Computed values

* ZrHfO4 (Pc), H in an interstitial position complexed with W incorporated on the Hf sublattice, polar orthorhombic phase, Hf and Zr in alternate (001) planes, charge -2, spin 1/2, about C1 symmetry, nucleus: H with 1 W at 1.71 Å, 1 Zr at 2.16 Å and 1 Hf at 2.21 Å, part of the defect, 1.71 Å from the atom with the most spin: r2SCAN on HSE06 geometries ¹H isotropic hyperfine coupling constant -32.6 MHz, ¹H anisotropic hyperfine constant b (A∥ = a + 2b) 10.1 MHz, Voronoi atomic spin population ρ 0.030 electrons
* cubic Y2O3 (Ia-3), interstitial H next to interstitial H, charge -1, spin 1/2, about C3 symmetry, nucleus: H with 6 O at 2.40 to 2.54 Å and 4 Y at 2.45 to 2.49 Å, part of the defect and with the most spin: PBEsol on HSE06 geometries (remark: this charge is never the stable one) ¹H isotropic hyperfine coupling constant 920 MHz, ¹H anisotropic hyperfine constant b (A∥ = a + 2b) 0.77 MHz, Voronoi atomic spin population ρ 0.526 electrons
* c-BN, H in an interstitial position complexed with a vacant B site, charge +1, spin 3/2, about C3v symmetry, nucleus: H with 1 N at 1.03 Å, part of the defect, 2.04 Å from the atom with the most spin: PBEsol on HSE06 geometries (remark: a state with opposed spins is lower; not HSE06's ground state; not a gapped ground state in this method) ¹H isotropic hyperfine coupling constant 2.67 MHz, ¹H anisotropic hyperfine constant b (A∥ = a + 2b) 1.69 MHz, Voronoi atomic spin population ρ 0.052 electrons
* theta-Al2O3, H in an interstitial position complexed with H in an interstitial position, charge +1, spin 1/2, about C1 symmetry, nucleus: H with 1 O at 1.55 Å, part of the defect and with the most spin: hybrid DFT (HSE06) (remark: this charge is never the stable one) ¹H isotropic hyperfine coupling constant 987 MHz, ¹H anisotropic hyperfine constant b (A∥ = a + 2b) 7.59 MHz, Voronoi atomic spin population ρ 0.551 electrons, site-projected net spin of s character (PAW sphere) 0.258 electrons, p contribution to the site's PAW-sphere spin magnetisation 0.007 electrons
* wurtzite AlN (P63mc), Li on Al's site next to interstitial H, charge +1, spin 1, about Cs symmetry, nucleus: H with 1 N at 1.02 Å and 1 Li at 1.91 Å, part of the defect, 2.75 Å from the atom with the most spin: hybrid DFT (HSE06) (remark: the ground state is unsure) ¹H isotropic hyperfine coupling constant 1.38 MHz, ¹H anisotropic hyperfine constant b (A∥ = a + 2b) 1.64 MHz, Voronoi atomic spin population ρ 0.009 electrons, site-projected net spin of s character (PAW sphere) 0.001 electrons
* ZrSiO4 (I41/amd), vacancy of O next to interstitial H, charge -2, spin 1/2, about C1 symmetry, nucleus: H with 2 Zr at 1.87 to 2.02 Å, 1 Si at 2.01 Å and 1 O at 2.12 Å, part of the defect, 1.87 Å from the atom with the most spin: r2SCAN on HSE06 geometries ¹H isotropic hyperfine coupling constant -11.2 MHz, ¹H anisotropic hyperfine constant b (A∥ = a + 2b) -6.03 MHz, Voronoi atomic spin population ρ 0.111 electrons
* 4H-SiC (P63mc), vanadium (V, which isn't a vacancy) on Si's site next to interstitial H, 4H polytype, charge -1, spin 1/2, on the hexagonal site of Si, about Cs symmetry, nucleus: H with 1 V at 1.66 Å and 2 Si at 1.86 to 1.91 Å, part of the defect, 1.66 Å from the atom with the most spin: DD-PBE0 on HSE06 geometries (remark: a mean over unlike nuclei or directions) ¹H isotropic hyperfine coupling constant -27.1 MHz, ¹H anisotropic hyperfine constant b (A∥ = a + 2b) 16.1 MHz, Voronoi atomic spin population ρ 0.025 electrons
* zinc-blende GaAs (F-43m), Si on Ga's site next to interstitial H, charge +1, spin 1/2, about C3v symmetry, nucleus: H with 1 Si at 1.54 Å and 1 As at 1.86 Å, part of the defect, 1.86 Å from the atom with the most spin: PBEsol on HSE06 geometries (remark: this charge is never the stable one) ¹H isotropic hyperfine coupling constant -4.79 MHz, ¹H anisotropic hyperfine constant b (A∥ = a + 2b) 18.0 MHz, Voronoi atomic spin population ρ 0.129 electrons
* monoclinic HfO2 (P21/c), W on Hf's site next to interstitial H, charge -1, spin 1, about C1 symmetry, nucleus: H with 1 W at 1.64 Å, part of the defect, 1.64 Å from the atom with the most spin: DD-PBE0 on HSE06 geometries ¹H isotropic hyperfine coupling constant -43.4 MHz, ¹H anisotropic hyperfine constant b (A∥ = a + 2b) 10.9 MHz, Voronoi atomic spin population ρ 0.074 electrons
* MgO, H in an interstitial position complexed with N incorporated on the O sublattice, charge +1, spin 1/2, about Cs symmetry, nucleus: H with 1 N at 1.02 Å and 3 Mg at 1.89 to 1.94 Å, part of the defect, 1.02 Å from the atom with the most spin: r2SCAN on HSE06 geometries ¹H isotropic hyperfine coupling constant -40.9 MHz, ¹H anisotropic hyperfine constant b (A∥ = a + 2b) 22.1 MHz, Voronoi atomic spin population ρ 0.037 electrons
* hexagonal La2O3, H in an interstitial position complexed with Y incorporated on the La sublattice, charge 0, spin 1/2, about Cs symmetry, nucleus: H with 6 O at 2.45 to 2.56 Å and 6 La at 2.72 to 2.77 Å, part of the defect and with the most spin: r2SCAN on HSE06 geometries (remark: this charge is never the stable one) ¹H isotropic hyperfine coupling constant 1127 MHz, ¹H anisotropic hyperfine constant b (A∥ = a + 2b) 2.37 MHz, Voronoi atomic spin population ρ 0.613 electrons
* zircon-type HfSiO4, H in an interstitial position complexed with Al incorporated on the Si sublattice, charge -1, spin 1/2, about C1 symmetry, nucleus: H with 4 O at 1.90 to 2.13 Å, 1 Al at 1.93 Å and 1 Si at 1.95 Å, part of the defect and with the most spin: PBEsol on HSE06 geometries (remark: this charge is never the stable one) ¹H isotropic hyperfine coupling constant 1074 MHz, ¹H anisotropic hyperfine constant b (A∥ = a + 2b) -5.83 MHz, Voronoi atomic spin population ρ 0.548 electrons